First-principles data

optB88-vdW//rev-vdW-DF2 gives N/Ti-terminated TiN(100) with adsorbed TiCl3 (remark: the same calculation in rev-vdW-DF2 missed its lab check) an adsorption energy E_ads (negative = bound) of -3.41 eV and a formation energy with Ti(s), HCl(g) and H2(g) as reference states of -6.33 eV.

PBEsol on r2SCAN geometries gives slip by 1/6[11-2] on the (111) plane in indium phosphide InP [F-43m, cubic] (twinning-type slip in the glide set, adjacent to an intrinsic stacking fault) (remark: not checked against measurements) an unstable stacking energy measured from the perfect lattice, with relaxation only perpendicular to the slip plane of 1113 mJ/m² and a total fault energy after complete slip with respect to the perfect lattice (normal relaxation only) of 20.9 mJ/m².